compound	functional	remark	log10 of the compensating charge concentration in cm⁻³
crystal of WS2 grown at anion share 0.85 and a temperature of 1100 °C, with niobium doping of 10^20.43 per cm³	VASP (PBEsol with hybrid band edges)	an upper limit	12
ZnTe, doped with 10^16.8 cm⁻³ Li, grown at 600 °C with anion share 0.98	our DFT code (r2SCAN)	an upper limit	12
boron-doped diamond (C) with [B] = 10^19.3 cm⁻³ grown at 1700 °C	HSE (25% exact exchange, 33% in cubic BN) defect energies in mass action	an upper limit	12
niobium-doped WS2 containing 5 mol% MoS2, with a dopant concentration of 10^20.25 cm⁻³, grown at 900 °C and anion share 0.7	VASP (PBEsol)	an upper limit	12
crystal of SnSe grown at anion share 1 and a temperature of 200 °C, with sodium doping of 10^19.45 per cm³	VASP (PBEsol)	an upper limit	12
crystal of SnO grown at anion share 0 and a temperature of 500 °C, with sodium doping of 10^16 per cm³	our DFT code (r2SCAN)	an upper limit	12
crystal of BAs grown at anion share 0.33 and a temperature of 900 °C, with beryllium doping of 10^18.72 per cm³	VASP (PBEsol with hybrid band edges)	an upper limit	12
crystal of MoSe2 grown at anion share 0.7 and a temperature of 1100 °C, with niobium doping of 10^20.51 per cm³	our DFT code (r2SCAN)	an upper limit	12
SnS, doped with 10^17.7 cm⁻³ Tl, grown at 360 °C with anion share 1	HSE (33% exact exchange) defect energies in mass action	an upper limit	12
Cu2O, doped with 10^19 cm⁻³ Li, grown at 630 °C with anion share 0.8	VASP (PBEsol with hybrid band edges)	-	18.19
lithium-doped CuI containing 20 mol% CuBr, with a dopant concentration of 10^16.5 cm⁻³, grown at 200 °C and anion share 0.9	HSE (33% exact exchange) defect energies in mass action	an upper limit	12
crystal of silicon grown at 600 °C with gallium impurities at a density of 10^20.12 cm⁻³	our DFT code (r2SCAN)	an upper limit	12
crystal of germanium grown at 900 °C with gallium impurities at a density of 10^19.8 cm⁻³	HSE (25% exact exchange in Si, 33% in Ge) defect energies with mass action	an upper limit	12
crystal of GaSb grown at anion share 0.62 and a temperature of 400 °C, with zinc doping of 10^18.16 per cm³	HSE (33% exact exchange) defect energies in mass action	an upper limit	12
aluminum-doped 4H-SiC with a doping concentration of 10^18.35 cm⁻³, annealed at 1600 °C after growth at 1600 °C, an anion share of 1 and a hydrogen pressure of 10^−4 bar	our DFT code (r2SCAN)	hydrogen from H2 or its compound with the anion, whichever gives it the lower chemical potential; an upper limit	12
WSe2, doped with 10^20 cm⁻³ Nb, grown at 675 °C with anion share 0.6 and 10^−0.5 bar of hydrogen, annealed at 650 °C	VASP (PBEsol with hybrid band edges)	an upper limit	12
crystal of MoS2 grown at anion share 0 and a temperature of 700 °C, with niobium doping of 10^19 per cm³	VASP (PBEsol with hybrid band edges)	an upper limit	12
sodium-doped SnS containing 30 mol% SnSe, with a dopant concentration of 10^18.4 cm⁻³, grown at 300 °C and anion share 1	VASP (PBEsol)	an upper limit	12
sample of Cu2O grown at 950 °C (anion share 1) with 10^18.5 Na and 10^20.5 Ag dopant atoms per cubic centimeter	HSE06 defect energies in mass-action equilibrium	-	14.65